compound	space group	system	theory	result
AlCoLa₂O₆	R-3	temperature: 300	Boltzmann equation in PET-MAD, on a structure that the potential relaxed and DFT didn't	average κ_L at 300 K (MLIP, BTE) 5.15 W/mK; κ_L along the highest-κ_L direction (BTE, MLIP, 300 K) 6.13 W/mK; LTC in the most thermally resistive direction at 300 K from the phonon Boltzmann equation with MLIP force constants 4.65 W/mK; κ_L anisotropy (max/min) at 300 K from the phonon BTE with an ML potential 1.32; direction-averaged LTC in the isotopically pure limit at 300 K (MLP-based phonon BTE) 5.15 W/mK; mean ratio of phonon linewidth to phonon frequency at 300 K from the Boltzmann equation with MLIP force constants 2.5 %
ZrSb	Fm-3m	-	PBE	E_form -0.56 eV per atom
K2NbSbO6	Fm-3m	-	r2SCAN	calculated band gap E_g 3.03 eV
CuLu₂S₄	Fd-3m	-	a learned potential, which relaxed it where DFT didn't	volume from machine-learning force field relaxation without DFT refinement 21.69 A^3/atom; MLIP formation energy of the MLIP-relaxed structure -1.638 eV per atom; distance to the convex hull for the structure optimised solely with a machine-learnt potential 126 meV atom⁻¹